Calculations on Ge$_2$SiN$_4$ in P2$_1$/m with PBE+D3(BJ) (remark: doubtful: it includes the strain energy of another functional's geometry) yield a formation energy of -0.48 eV/atom.

With DFT (PBEsol), we obtain for the (100) surface of Sr2Ca2SiGe in Pmn21 (7.4 Å film) a mean distance to the nearest neighbour of 2.953 Å, a distance between the film's outermost nuclei of 5.922 Å and a shortest distance between two atoms of 2.847 Å.

With DFT (PBE), we obtain for the (001) surface of ZnBi in Pbca (8.3 Å film) an ionization energy of 3.99 eV.

Calculations on a W-for-Ta substitution (site 4 of 4) in Ta$_3$S$_2$ in Aem2 (1 in 24) with r2SCAN meta-GGA (remark: doubtful: it includes the strain energy of another functional's geometry) yield a substitution energy of 1.41 eV.

With PBE+D3(BJ), we obtain for a Cd-for-Al substitution (site 2 of 2) in InAl$_3$As$_4$ in I4/mmm (1 in 12) (remark: doubtful: it includes the strain energy of another functional's geometry) a substitution energy of 0.75 eV.

Calculations on TaNb$_2$C$_3$ in R32 with PET-MAD-S 1.6 (machine-learned potential) yield a shear modulus (Hill average) of 83.78 GPa, a Young's modulus (Hill average) of 224.2 GPa, a highest zone-centre vibration of the computed cell of 554.6 cm⁻¹ and an energy of mixing from NbC and TaC in the P-6m2 structure of -12.96 meV/atom.

With DFT (PBE), we obtain for the (100) face of Bi$_2$O$_2$Te in I4/mmm (7.9 Å film) (remark: doubtful: it includes the strain energy of another functional's geometry) a surface energy of 0.63 J/m2.

With DFT (PBEsol), we obtain for the (100) face of TiNbCu$_2$ in P2/m (9.6 Å film) a density of states within about 0.2 eV of the Fermi level of 1.083 states/eV per atom.

With DFT (PBE), we obtain for Sr$_2$HfZrO$_6$ in I4/m (remark: without LO-TO splitting) a highest zone-center phonon frequency of 790 cm-1.

With DFT (PBEsol), we obtain for Y$_2$Sc$_3$N$_5$ in I4/mmm an elastic constant C44 of 141.3 GPa.

With DFT-LDA, we obtain for In2Al3Sb5 in R3m (remark: doubtful: it includes the strain energy of another functional's geometry) a formation energy of -0.14 eV/atom.

With PW91, we obtain for a 2D sheet of BiSbSe$_2$Te an electron affinity of 4.73 eV.

With LDA (VWN), we obtain for a slab cut parallel to the (001) plane of ScSb (about 12 Å thick, with Y for the outermost Sc) a calculated band gap of 0.00 eV.

With SCAN, we obtain for the (11$\bar{2}$0) face of Cd$_2$SeTe in P3m1 (8.9 Å film) an ionization energy of 5.81 eV.

Calculations on the (001) face of lacunar spinel V$_4$GaS$_8$ in F$\bar{4}$3m (4.8 Å film) with PET-OMat-S (machine-learned potential) yield a surface energy of 0.28 J/m2.

With DFT (PBE), we obtain for a Pt-for-Ir substitution in LaIrIn$_5$ in P4/mmm (1 in 4) (remark: doubtful: it includes the strain energy of another functional's geometry) a substitution energy of -0.70 eV.